| Crystal | System | Theory | Remark | Harmonic Gibbs free energy of adsorption at 10 Pa and 200 °C [eV] | Harmonic Gibbs free energy of adsorption at 10 Pa and 300 °C [eV] | Harmonic Gibbs free energy of adsorption at 10 Pa and 400 °C [eV] |
|---|---|---|---|---|---|---|
| chd adsorbed on Cu(111) | chd: 1,3-cyclohexadiene | optB88-vdW//rev-vdW-DF2 | the same calculation in rev-vdW-DF2 missed its lab check on binding energies | 0.46 | 0.70 | 0.94 |
| adsorbed cyclic CH2CH2CH2CHCH on the CoAl(110) surface exposing both Al and Co | - | rev-vdW-DF2 | this method missed its lab check on binding energies | -0.06 | 0.22 | 0.50 |
| RhI3 on the mixed aluminum/rhodium-terminated RhAl (110) surface | - | optB88-vdW//rev-vdW-DF2 | the same calculation in rev-vdW-DF2 missed its lab check on binding energies; some starts fell apart, so it may be short-lived | -4.60 | -4.31 | -4.03 |
| SiH3N(CH3)2 adsorbed at the (011) face of PtSi with Si termination (axis convention b < a < c) | - | rev-vdW-DF2 | this method missed its lab check on binding energies | 0.03 | 0.31 | 0.58 |
| cyclo[CH2CH2CH2CH2CH2] adsorbed on Al/Sc-terminated Al3Sc(111) | - | r2SCAN+rVV10//rev-vdW-DF2 | the same calculation in rev-vdW-DF2 missed its lab check on binding energies | 0.71 | 0.95 | 1.18 |
| AlF on the (110) surface of molybdenum | - | rev-vdW-DF2 | this method missed its lab check on binding energies | -1.40 | -1.17 | -0.95 |
| MeCpH adsorbed on Pt(111) | MeCpH: 1-methylcyclopentadiene | rev-vdW-DF2 | this method missed its lab check on binding energies | -0.93 | -0.63 | -0.32 |
| F(ads) on Ru(0001) | - | rev-vdW-DF2 | this method missed its lab check on binding energies | -3.29 | -3.09 | -2.89 |
| SiH4 on Si-terminated NiSi2(111) | - | rev-vdW-DF2 | this method missed its lab check on binding energies | 0.73 | 0.91 | 1.09 |
| AlH3 on the (111) surface of iridium | - | rev-vdW-DF2 | this method missed its lab check on binding energies; a bond is so stretched that an adsorbate may be little more than its pieces | -3.01 | -2.77 | -2.53 |
| surface-bound SiBrI3 on (10-11)-oriented hexagonal MoSi2 with silicon termination | - | rev-vdW-DF2 | this method missed its lab check on binding energies | 0.65 | 0.92 | 1.19 |
| CHCOH adsorbed on Rh(111) | - | RPBE//rev-vdW-DF2 | the same calculation in rev-vdW-DF2 missed its lab check on binding energies | -1.25 | -0.97 | -0.69 |